r²SCAN+U predicts that Li1 O4 Si1 V1 (Cmcm) has a ρ of 3.66 g/cm3 and an energy above the convex hull of competing phases of 7 meV/atom.